Calculated properties

At the BEEF-vdW on rev-vdW-DF2 geometries level, an ordered monolayer of the carboxylic acid C5H10O2 (R-COOH → RCOO* + H*, R = butyl, H* on a surface anion) on bare GaN(10-10) surface (remark: this kind of calculation missed its lab check) shows a coverage Γ of lowest E per molecule (tested at 2.43, 3.04 and 4.06) of 2.43 molecules/nm².
At the DD-r²SCAN level, La on Hf's site next to Sn on Hf's site in monoclinic HfO2 (space group P21/c) (in its lowest form at each charge) (remark: not checked against measurements) shows a lowest principal value of the defect elastic dipole, q = -1, Fermi energy at the valence-band maximum (expansion positive) of 13.5 eV, a second-largest principal value of the elastic dipole tensor Pij at q = -1 with the Fermi level at the valence band edge (positive sign for expansion) of 18.9 eV and a P_max(q = -1, EF = E_VBM), largest eigenvalue of the elastic dipole tensor (positive = expansion) of 32.0 eV.
According to ωB97X-D3(BJ), gaseous Re(N(CH3)2)F5 has a dipole moment of 6.98 D.
According to rev-vdW-DF2, the band of the symmetric B-H stretch of BH2 bonded to two Ge (one mode per cell) at the reacting site after the step B2H6(g) → BH3* + BH3(g) (at two bonded surface atoms (bare Ge and bare Ge)) on otherwise hydrogen-covered silicon (110) face (1.3 nm² cell) (remark: not checked against measurements; the product may have lower forms) has an IR band intensity per simulation cell (electric field along the surface normal) of 15 km/mol.
At the r²SCAN ΔSCF on r²SCAN+rVV10 geometries level, a C atom (bonded to H, 2 C and Sr; one of 10 alike) of intact adsorbed SrCp2 on low-cristobalite SiO2 (101) facet terminated by single silanols at 4.9/nm² (coverage 0.61 per nm²) (remark: its lab check passed, but had no case like this) shows a C 1s core-level binding energy (CLBE, from the surface's pre-adsorption vacuum level, aligned to one measured peak) of 288.33 eV.
According to TASK, a Ga vacancy near the interface of Al2SiO5 on GaN(0001) (3.5 Å into the GaN from interface 1, the Ga face, (0001), of GaN against Al2SiO5, at a site bonded to 4 N) (remark: one site in one model; a metastable level in HSE06; the same calculation in HSE06 missed its lab check) has a Fermi level position above the GaN VBM where the stable charge state changes between 0 and -1 of 0.98 eV and a Fermi level position above the GaN VBM where the stable charge state changes between -1 and -2 of 1.36 eV.
At the transition-state theory with Eckart tunneling on ωB97M-V//ωB97X-D3(BJ) level, the gas-phase abstraction Ir(acac)3 + OH → Ir(CH3C(O)CHC(CH2)O)(acac)2 + H2O (acac: acetylacetonate) (remark: not checked against measurements) shows a log10 of the reaction efficiency k/k_coll at 100 °C in the high-pressure limit of -3.3, a log10 of the reaction efficiency k/k_coll at 200 °C in the high-pressure limit of -3.4, a log10 of the reaction efficiency k/k_coll at 300 °C in the high-pressure limit of -3.4 and a log10 of the reaction efficiency k/k_coll at 400 °C in the high-pressure limit of -3.4.
According to LDA, Mg/Ta co-substituted wurtzite AlN with cation-site fractions of 25% Mg and 12.5% Ta ((0001) film at -3% biaxial strain, one quasi-random Al30Mg12Ta6N48 cell, uniform polarization reversal through the layered hexagonal structure) (remark: the same calculation in r2SCAN+rVV10 missed its lab check; real films switch at far lower fields) has an intrinsic Ec from the steepest slope of the path (forward) of 35.9 MV/cm and an Ec (intrinsic, max. path slope, backward) of 34.2 MV/cm.
According to r²SCAN, F on O's site next to Sc on Hf's site in HfZrO4 (space group Pc) (polar orthorhombic phase, Hf and Zr in alternate (001) planes, charge -2, on the O site with 2 Zr at 2.04 to 2.16 Å and 1 Hf at 2.13 Å, atom: F with 2 Zr at 2.20 to 2.25 Å, 1 Sc at 2.27 Å and 6 O at 2.53 to 2.83 Å, part of the defect) has a ground-state Bader charge of F of -0.82 e.
At the RPBE level, Si diffusion along the Σ11 (332)[1-10] symmetric tilt grain boundary in fcc Al (remark: the same calculation in r2SCAN missed its lab check) shows a segregation energy, E_seg, with respect to the most stable bulk site in Al (negative for attraction) of -0.24 eV.
According to rev-vdW-DF2, Ti(CH2)* on Si/Ti-terminated Ti5Si3(0001) (remark: this method missed its lab check; the program warned about an electronic state) has a formation energy referenced to solid Ti and gas-phase CH4 and H2 of 0.23 eV.
According to rev-vdW-DF2, an ordered monolayer of the silanetriol C4H12O3Si (O-H* + R-Si(OH)3 → O-Si(OH)2R* + H2O, R = butyl) on hydroxylated rutile SnO2(110), with 4.7 terminal OH and 4.7 bridging OH per nm² (4.66 molecules per nm², 2 per cell) (remark: this kind of calculation missed its lab check; sensitive to the slab's thickness; the silanes aren't cross-linked; includes a rearrangement of the surface) has a monolayer thickness (top atom of the uncoated surface to top atom of the molecules, excluding H) of 6.3 Å.
At the HSE06 on r²SCAN+rVV10 geometries level, polar o-ZrO2 co-doped on the cation sublattice with Ba (3.12%) and Nb (6.25%) (stress-free, one quasi-random Zr29Nb2BaO64 cell, lowest unconstrained path found for polarization reversal in 32 formula units) shows a calculated band gap (at the transition state) of 4.80 eV.
According to HSE06 on r²SCAN geometries, an In atom (bonded to 5 O; to 6 O without the defect; 2.77 Å from the defect) at an O vacancy holding one H (charge +1; as H on metal; the missing O was bonded to 3 In and 1 Ga; nearest metals Ga at 1.8 Å, In at 2.2 Å, In at 2.3 Å, In at 2.8 Å and Ga at 3.4 Å) in a-InGaO (In:Ga = 3:1) (remark: such values missed their lab check, which had only other elements; a learned potential made the glass) has a QCC C_Q for In-115 of -200 MHz.
According to DD-r²SCAN, Bi on Y's site in cubic Y2O3 (space group Ia-3) (on the Y site with 6 O neighbours at a mean 2.28 Å, net spin 1 μB at charge +1 and 0 μB at charge 0) (remark: one charge is never the lowest (negative U); the host also self-traps holes; such values missed their lab check) has a PL FWHM (0 K, hole capture, initial charge 0) of 0.56 eV.
At the r²SCAN level, the point defect Ga(i) in GaP (gallium(III) phosphide) (charge +3, atom: P with 5 Ga at 2.38 to 2.53 Å, 2.4 Å from the defect) shows a ground-state Bader charge of P of -0.89 e and a defect-induced change in the Bader charge on phosphorus of -0.09 e.
According to r²SCAN+rVV10, the band of the symmetric stretch of H bonded to Mo and Si (mixed with the antisymmetric stretch of H bonded to Mo and Si; 2 modes per cell) at the reacting site after the step SiH4 → SiH3* + H* on clean (110) surface of molybdenum (1.1 nm² cell) (remark: not checked against measurements; the product may have lower forms) has an IR band intensity per simulation cell (electric field along the surface normal) of 20 km/mol.
At the r²SCAN level, Ta at the Mo(001)/TiN(001) coincidence interface (substituting for Mo 1.2 Å from the interface plane, one solute atom per 0.79 nm², matched at 8:9 surface cells, rotated by 45°, TiN strained by -0.7% and -0.7%) (remark: not checked against measurements; an idealized interface, with no sites tried inside the TiN) shows a segregation energy ΔE_seg from a bulk Mo substitutional site (negative if bound) of 0.10 eV.
At the harmonic transition-state theory on rev-vdW-DF2 level, the reaction N2H4* + Cl* → NH2NH* + HCl* on Rh(211) precovered with 5.6 Cl per nm² (1.07 nm² cell) (remark: this method missed its lab check on clean surfaces' barriers) shows a common logarithm of the rate constant of the forward reaction in s⁻¹ per site, at 200 °C and unit coverages of -1.7, a common logarithm of the rate constant of the forward reaction in s⁻¹ per site, at 300 °C and unit coverages of 1.0, a common logarithm of the rate constant of the forward reaction in s⁻¹ per site, at 400 °C and unit coverages of 2.9 and a log10 of the reverse rate coefficient in s⁻¹ per surface site at 300 °C, for unit coverages of the reacting species of 6.1.
At the binary-encounter-Bethe (BEB) theory on G0W0 levels//ωB97X-D3(BJ) level, gaseous GaEt (name: ethylgallium) (remark: not checked against measurements) shows a kiz (Maxwellian, Te = 2 eV) of 7e-16 m³/s, a kiz (Maxwellian, Te = 3 eV) of 3.8e-15 m³/s, a kiz (Maxwellian, Te = 5 eV) of 1.9e-14 m³/s and a kiz (Maxwellian, Te = 10 eV) of 8.1e-14 m³/s.
At the PBEsol on HSE06 geometries level, Ga(Si)–F(i) in 4H-carborundum (4H polytype, charge -1, spin 1/2, on the hexagonal site of Si, about C1 symmetry, nucleus: Si with 1 F at 1.79 Å and 4 C at 1.89 to 1.94 Å, 1.89 Å from the atom with the most spin) (remark: this charge is never the stable one) shows a Voronoi atomic spin population ρ of -0.003 electrons.
According to HSE06 ΔSCF on r²SCAN+rVV10 geometries, a surface Zn atom (bonded to 4 O; 1.3 Å below the adsorbate-free surface's top heavy atom; Zn-O 1.96 to 2.02 Å; one of 2 alike) beside the adsorbed product of the step O-H* + O-GaMe2* → (O)2GaMe* + CH4 (earlier: GaMe3 binds at O-H and loses Me as CH4) on hydroxylated w-ZnO(0001) with a bridging OH coverage of 5.6 nm⁻² (coverage 0.92 per nm²) (remark: its lab check passed, but had no case like this; the slab has an unscreened polarization field; the slab's own field lowers the top's lines by roughly 0.2 eV against the substrate's; the product may have lower forms) has a Zn 2p3/2 BE shift from the substrate signal of -0.12 eV.
At the PBEsol on rescaled r²SCAN geometries level, the V_Al–P complex in TiAlN2 (space group I41/amd) (P next to 3 N, one Ti atom moved from its own site to a site of Al) (remark: not checked against measurements; the small cell strains the interstitial, raising its energy; the lone vacancy reconstructs, with one Ti atom moved from its own site to a site of Al) shows an interstitial P–vacancy binding energy without zero-point correction (positive = attractive) of 4.67 eV and a P–vacancy binding energy (relative to interstitial P, positive for attraction, with r2SCAN ZPE correction) of 4.69 eV.
According to r²SCAN, substitutional vanadium on the Zr site in ZrSi2 (zirconium disilicide) (space group Cmcm) (remark: not checked against measurements) has a V impurity formation energy, referenced to bulk V and bulk Zr of 2.01 eV.